Computed values

cubic Ta1 Ti1 W2 (space group #216), neutral tungsten-site vacancy (next to 4 Ta and 4 W), vs. pure elements, 32 atoms/cell; r2SCAN meta-GGA; defect formation enthalpy ΔHf 3.7 eV
SrPtGa6 (space group P4/mmm), neutral H interstitial, 32-atom cell, from the pure elements; HSE06 hybrid DFT (remark: doubtful: it includes the strain energy of another functional's geometry); defect formation enthalpy ΔHf 0.6 eV
HfNbRh6 (space group P4/mmm), neutral Hf vacancy, 32-atom cell, from the pure elements; r²SCAN+SOC (remark: doubtful: it includes the strain energy of another functional's geometry); defect formation enthalpy ΔHf 5.6 eV
tetragonal Ag2 Ga1 In1 Te4 (space group #121), neutral tellurium-site vacancy, vs. pure elements, 32 atoms/cell; r²SCAN+D3(BJ); defect formation enthalpy ΔHf 2.2 eV
hexagonal Ge3 Ta3 Ti2 (space group #193), neutral titanium-on-tantalum antisite, vs. pure elements, 32 atoms/cell; PET-MAD-S 1.6 (machine-learned potential) (remark: doubtful: the cells may differ in a second way, such as a distortion that only some of them made, so their differences needn't come from the stated change); defect formation enthalpy ΔHf -0.6 eV
monoclinic Al8 N7 P1 (space group #8), neutral nitrogen-site vacancy (site 1 of 7), vs. pure elements, 32 atoms/cell; r2SCAN meta-GGA; defect formation enthalpy ΔHf 5.7 eV
rhombohedral In1 Rh1 Sr1 Zn1 (space group #160), neutral indium-on-rhodium antisite, vs. pure elements, 32 atoms/cell; r2SCAN meta-GGA (remark: doubtful); defect formation enthalpy ΔHf 0.7 eV
tetragonal As1 Cu1 Ga1 Pd4 (space group #123), neutral palladium-on-gallium antisite, vs. pure elements, 28 atoms/cell; DFT (PBEsol); defect formation enthalpy ΔHf 1.4 eV
rhombohedral Al4 As3 Ga1 P2 (space group #160), neutral arsenic-on-gallium antisite, vs. pure elements, 70 atoms/cell; r2SCAN meta-GGA; defect formation enthalpy ΔHf 2.5 eV
TiHf2NbC4 (space group R3m), neutral C vacancy (next to 6 Hf), 32-atom cell, from the pure elements; r2SCAN meta-GGA; defect formation enthalpy ΔHf 1.7 eV
GaAl2PSb2 (space group P3m1), neutral P-on-Sb antisite (next to 3 Al and 1 Ga), 54-atom cell, from the pure elements; HSE06 hybrid DFT; defect formation enthalpy ΔHf -0.8 eV
orthorhombic Al2 In1 N6 Sc3 (space group #47), neutral nitrogen self-interstitial, vs. pure elements, 48 atoms/cell; DFT (PBEsol); defect formation enthalpy ΔHf 2.4 eV
cubic Au1 Ga1 Zr6 (space group #200), neutral gallium-site vacancy, vs. pure elements, 32 atoms/cell; PET-MAD-S 1.6 (machine-learned potential); defect formation enthalpy ΔHf 3.4 eV
cubic Al2 Hf6 N1 (space group #225), neutral carbon at an interstitial site, vs. pure elements, 36 atoms/cell; HSE06 hybrid DFT (remark: doubtful: it includes the strain energy of another functional's geometry); defect formation enthalpy ΔHf -0.8 eV
trigonal Cu1 F6 Mg1 Na1 (space group #149), neutral copper self-interstitial, vs. pure elements, 27 atoms/cell; DFT (PBEsol); defect formation enthalpy ΔHf -1.5 eV
rhombohedral Cd3 O7 Zn4 (space group #160), neutral zinc-on-cadmium antisite (site 1 of 3), vs. pure elements, 42 atoms/cell; GAM (remark: doubtful: it includes the strain energy of another functional's geometry); defect formation enthalpy ΔHf -1.5 eV
Zr2Pd3Te10 (space group P-1), neutral Pd-on-Te antisite (site 1 of 5), 30-atom cell, from the pure elements; PET-OMAD-S (machine-learned potential) (remark: doubtful: it includes the strain energy of another functional's geometry); defect formation enthalpy ΔHf 1.0 eV
HfTi5Ga6 (space group Immm), neutral Hf-on-Ga antisite (next to 4 Ga, 2 Hf and 6 Ti), 36-atom cell, from the pure elements; r²SCAN+SOC (remark: doubtful: it includes the strain energy of another functional's geometry); defect formation enthalpy ΔHf 1.8 eV
trigonal Ba3 O9 Ta1 Zr2 (space group #164), neutral oxygen-site vacancy (next to 2 Zr), vs. pure elements, 30 atoms/cell; r2SCAN meta-GGA; defect formation enthalpy ΔHf 7.0 eV
cubic Ga1 Ti3 (space group #223), neutral hydrogen at an interstitial site, Ga-rich environment, 32 atoms per supercell; r²SCAN+SOC; defect formation enthalpy ΔHf -0.5 eV
cubic In1 Ni1 Sb1 (space group #216), neutral antimony-on-nickel antisite, vs. pure elements, 24 atoms/cell; MACE-MPA-0 (machine-learned potential); defect formation enthalpy ΔHf 2.6 eV
InAl4As3Sb2 (space group Cm), neutral Sb vacancy (site 2 of 2), 30-atom cell, from the pure elements; DFT-LDA (remark: doubtful: it includes the strain energy of another functional's geometry); defect formation enthalpy ΔHf 3.0 eV
monoclinic Ge3 N8 Si3 (space group #9), neutral germanium-site vacancy (site 1 of 3), vs. pure elements, 28 atoms/cell; HSE06 hybrid DFT (remark: doubtful: it includes the strain energy of another functional's geometry); defect formation enthalpy ΔHf 7.9 eV
trigonal C1 Ga2 N1 Sc4 (space group #164), neutral scandium-site vacancy (next to 3 C), vs. pure elements, 32 atoms/cell; r2SCAN meta-GGA; defect formation enthalpy ΔHf 5.7 eV
monoclinic Cd2 S2 Se1 Zn1 (space group #8), neutral cadmium-on-zinc antisite (site 1 of 2), vs. pure elements, 24 atoms/cell; r²SCAN+rVV10 (remark: doubtful: it includes the strain energy of another functional's geometry); defect formation enthalpy ΔHf 0.1 eV
monoclinic Cd3 Mg1 O6 Zn2 (space group #8), neutral cadmium-on-zinc antisite (site 1 of 2), vs. pure elements, 24 atoms/cell; TM (remark: doubtful: it includes the strain energy of another functional's geometry); defect formation enthalpy ΔHf 1.2 eV
BaSn2Ge2 (space group I4/mmm), neutral C interstitial, 25-atom cell, from the pure elements; DFT (PBEsol); defect formation enthalpy ΔHf 2.7 eV
rhombohedral Al2 In6 P7 Sb1 (space group #160), neutral indium-site vacancy (site 6 of 6), vs. pure elements, 48 atoms/cell; SCAN+rVV10 (remark: doubtful: it includes the strain energy of another functional's geometry); defect formation enthalpy ΔHf 4.1 eV
orthorhombic As1 Ca1 Mn2 N1 (space group #63), neutral manganese-on-calcium antisite, vs. pure elements, 30 atoms/cell; r²SCAN+rVV10 (remark: doubtful: it includes the strain energy of another functional's geometry); defect formation enthalpy ΔHf 3.1 eV
rhombohedral Al4 In3 P4 Sb3 (space group #160), neutral aluminum self-interstitial, vs. pure elements, 42 atoms/cell; OFR2 (remark: doubtful: it includes the strain energy of another functional's geometry); defect formation enthalpy ΔHf 1.3 eV
Ruddlesden-Popper K3Cu2F7, neutral potassium-site vacancy (12-fold site), vs. pure elements, 24 atoms/cell; DFT (PBEsol) (remark: doubtful); defect formation enthalpy ΔHf 4.4 eV
CaCu6Sb4 (space group P3), neutral Sb interstitial, 33-atom cell, from the pure elements; DFT-LDA (remark: doubtful: it includes the strain energy of another functional's geometry); defect formation enthalpy ΔHf 1.5 eV